Calculated properties

DFT (PBE) gives the LiTaO₃(010) surface [No. 63] (3.8 Å thick) (remark: doubtful: it includes the strain energy of another functional's geometry) a surface energy of 3.21 J/m2.
RPBE predicts that Ga2AlNAs2 [Imm2] has a calculated gap between filled and empty levels of 0.000 eV.
DFT (PBE) gives CoNiSi₄ [No. 12] a density of states within about 0.4 eV of the Fermi level of 0.197 states/eV per atom.
DFT (PBEsol) predicts that the rock-salt VC(001) surface [No. 225] (12.3 Å thick) has a mean distance to the nearest neighbour of 2.011 Å, a distance between the film's outermost nuclei of 10.44 Å and a shortest distance between two atoms of 1.922 Å.